formula & symmetry & theory & magnetic moment [μB per atom] \\
\hline
tetragonal ordered Ba$_{0.75}$Ca$_{0.25}$TiO$_3$ & P4mm, no. 99 & r2SCAN & 0.0 \\
orthorhombic Tl$_2$BeCl$_4$ & Pnma, no. 62 & r2SCAN+rVV10 & 0.0 \\
hexagonal U$_3$ZrSb$_5$ & P6$_3$/mcm, no. 193 & r2SCAN+rVV10 & 0.9 \\
triclinic NaPdPCl$_6$ & P1, no. 1 & r2SCAN+rVV10 & 0.0 \\
rhombohedral NaScTi$_2$O$_6$ & R3, no. 146 & HSE06 & 0.0 \\
antifluorite Rb$_2$Se & - & r2SCAN+rVV10 & 0.0 \\
rhombohedral LuBiTe$_3$ & R3m, no. 160 & r2SCAN+D4 & 0.0 \\
tetragonal AlTaO$_4$ & P$\bar{4}$2$_1$m, no. 113 & r2SCAN & 0.0 \\
Ti6In2H & P-3m1 & r2SCAN & 0.0 \\
cubic ordered Mg$_{0.5}$Zn$_{0.5}$Ni$_3$N & Fm$\bar{3}$m, no. 225 & r2SCAN & 0.0 \\
β-BaB$_4$O$_7$ & - & r2SCAN+rVV10 & 0.0 \\
trigonal CsTaTeO$_6$ & P312, no. 149 & r2SCAN & 0.0 \\
triclinic Cs$_2$LiNbS$_4$ & P$\bar{1}$, no. 2 & r2SCAN+rVV10 & 0.0 \\
orthorhombic CsPbF$_3$ & Pna2$_1$, no. 33 & r2SCAN & 0.0 \\
Sn3PF3 & R3c & r2SCAN & 0.0 \\
ThIrC2 & Amm2 & r2SCAN & 0.0 \\
tetragonal BaTl$_2$Sb & P4/mmm, no. 123 & PBEsol & 0.0 \\
Ruddlesden–Popper Ba$_3$Zr$_2$O$_7$ & - & r2SCAN & 0.0 \\
cubic Pb$_2$YSbO$_6$ & Fm$\bar{3}$m, no. 225 & r2SCAN & 0.0 \\
trigonal YSiBr & P$\bar{3}$m1, no. 164 & rev-vdW-DF2 & 0.0 \\
CaMg2GaN3 & P63mc & r2SCAN & 0.0 \\
Heusler Ru$_2$TiGa & - & r2SCAN & 0.0 \\
tetragonal Sr(BF$_4$)$_2$ & I4/m, no. 87 & r2SCAN & 0.0 \\
KNa7Be4I16 & P-1 & r2SCAN+rVV10 & 0.0 \\